[r2SCAN+rVV10] Ta3BSb in Cmcm, no spin: energy of formation = -0.39 eV/atom
[HSE] Ge1 N1 O2 Sc1 in C2/m, no. 12: energy of formation = -1.97 eV/atom
[r²SCAN] Pt1 Sb1 Sn1 in P2/m, no. 10: energy of formation = -0.47 eV/atom
[r2SCAN+rVV10] Au1 Bi1 Pd6 in Fm-3m, no. 225: energy of formation = -0.20 eV/atom
[LDA] Ba1 H5 Rb3 in P6₃/mmc, no. 194: energy of formation = -0.37 eV/atom
[r²SCAN] B20 PtAl: energy of formation = -1.11 eV/atom; vs experiment: formation enthalpy -47.95 kcal/mol, or -1.04 eV/atom (298 K)
[r²SCAN] O2 Rb2 Zn1 in Ibam, no. 72: energy of formation = -1.42 eV/atom
[r²SCAN] Ga1 Ge1 Ru2 in P4/mmm, no. 123: energy of formation = -0.30 eV/atom